According to r2SCAN meta-GGA, B on Al's site in α-Al2O3 in R-3c has a Bader charge on B for defect charge state q = 0 of 2.43 e, a Bader charge on B for defect charge state q = -1 of 1.68 e and a Bader charge on B for defect charge state q = -2 of 0.89 e. At the r2SCAN meta-GGA level, B on Ti's site in tetragonal BaTiO3 in P4mm (remark: the perfect host is probably unstable at 0 K; this charge state isn't settled) shows a Bader charge on B for defect charge state q = +3 of 2.41 e, a Bader charge on B for defect charge state q = +2 of 2.41 e and a Bader charge on B for defect charge state q = -1 of 2.39 e. At the r2SCAN meta-GGA level, substitutional boron on the oxygen site (BO) in cubic TiSrO3 shows a Bader charge on B for defect charge state q = +5 of 2.37 e. According to r2SCAN+rVV10, boron in an interstitial position (B_{i}) in trigonal Te in #152 has a Bader charge on B for defect charge state q = +1 of -0.06 e, a Bader charge on B for defect charge state q = 0 of -0.06 e and a Bader charge on B for defect charge state q = -1 of -0.07 e. At the r2SCAN meta-GGA level, boron in an interstitial position (B_{i}) in ordered Ge0.25Si0.75 in #115 (alloy with an ordered atomic arrangement) (remark: this charge state isn't settled; may be far off, from a poor partition) shows a Bader charge on B for defect charge state q = -1 of -1.71 e.